{"formula": "In5ScSb2Te4", "sg": "P1", "xc": "r2SCAN", "density of states within about 0.4 eV of the Fermi energy [states/eV per atom]": 0.376, "excess enthalpy over a mechanical mixture of C2/c Sc3SbTe2 and C2/c In3SbTe2 [meV/atom]": 18.66}
{"formula": "Pt8Sb", "sg": "I4/mmm", "case": "neutral vacancy on the Pt sublattice (next to 11 Pt and 1 Sb), supercell size: 27 atoms", "xc": "r2SCAN", "density of states within about 0.4 eV of the Fermi energy [states/eV per atom]": 0.916}
{"formula": "V3W3Mo", "sg": "P-1", "xc": "r2SCAN", "density of states within about 0.4 eV of the Fermi energy [states/eV per atom]": 0.710}
{"formula": "Hf2Ti2SSe7", "sg": "P3m1", "xc": "rVV10", "density of states within about 0.4 eV of the Fermi energy [states/eV per atom]": 0.294}
{"formula": "PbPt5Si", "sg": "P4/mmm", "case": "neutral antisite Pt on the Si sublattice, supercell size: 28 atoms", "xc": "HSE06", "density of states within about 0.4 eV of the Fermi energy [states/eV per atom]": 0.387}
{"formula": "TiWZrHfTe8", "sg": "C2", "xc": "HSE06", "density of states within about 0.4 eV of the Fermi energy [states/eV per atom]": 0.398}
{"formula": "Mo2Sb3", "sg": "C2/m", "case": "Cd substituting for Sb (site 3 of 3), 1 in 18", "xc": "optB88-vdW", "remark": "doubtful: the average over energy may be far from the value at the Fermi level itself, and can even change the other way", "density of states within about 0.4 eV of the Fermi energy [states/eV per atom]": 0.507}
{"formula": "Ga2MnCr3", "sg": "P4mm", "case": "substitutional Ge impurity at the Ga site (next to 6 Cr, 4 Ga and 4 Mn), 1 of 8 replaced", "xc": "MGGAC", "density of states within about 0.4 eV of the Fermi energy [states/eV per atom]": 0.726}
{"formula": "SnAu2Sb2", "sg": "R-3m", "case": "neutral Cu at an interstitial site, supercell size: 35 atoms", "xc": "PBEsol", "density of states within about 0.4 eV of the Fermi energy [states/eV per atom]": 0.468}
{"formula": "ZrHf2Sc3N6", "sg": "C2/m", "xc": "HSE06", "density of states within about 0.4 eV of the Fermi energy [states/eV per atom]": 0.190}
{"formula": "Pb3BeS4", "sg": "P-43m", "xc": "SCAN", "density of states within about 0.4 eV of the Fermi energy [states/eV per atom]": 0.120}
{"formula": "Bi2Y8TeS5", "sg": "Immm", "xc": "r2SCAN", "density of states within about 0.4 eV of the Fermi energy [states/eV per atom]": 0.396, "excess enthalpy over a mechanical mixture of Cmmm Y4BiTe3 and Cmmm Y4BiS3 [meV/atom]": 72.75}
{"formula": "TiMg7H16", "sg": "Fm-3m", "case": "neutral vacancy on the Mg sublattice (site 2 of 2), supercell size: 24 atoms", "xc": "r2SCAN+SOC", "density of states within about 0.4 eV of the Fermi energy [states/eV per atom]": 0.116, "net spin magnetisation per cell [μB]": 0.776, "largest local magnetic moment (spin contribution) [μB]": 0.590, "maximum absolute m_orb over all atomic sites [μB]": 0.010}
{"formula": "In6Ag7", "sg": "R-3m", "xc": "LDA", "remark": "doubtful", "density of states within about 0.4 eV of the Fermi energy [states/eV per atom]": 0.351}
{"formula": "HfPtPd2", "sg": "Cmcm", "xc": "HSE06", "density of states within about 0.4 eV of the Fermi energy [states/eV per atom]": 0.205}
{"formula": "SnHfSe2Te2", "sg": "P3m1", "case": "substitutional Cl impurity at the Te site (next to 3 Sn), 1 of 8 replaced", "xc": "LDA", "density of states within about 0.4 eV of the Fermi energy [states/eV per atom]": 0.266}